| crystal | method | Al-I distance in the transition state (breaking bond) [Å] | magnitude of the transition state's imaginary frequency (rigid slab) [cm-1] | net Bader charge on the adsorbate in the transition state [e] | zero-point correction to the forward barrier [eV] |
|---|---|---|---|---|---|
| on-surface decomposition of Al(CH3CH(CH2)CH3)3I* to Al(CH3CH(CH2)CH3)3* and I* on Al/Cu-terminated η2-CuAl(001) (b < c < a convention) | rev-vdW-DF2 | 4.09 | 21 | -0.84 | -0.02 |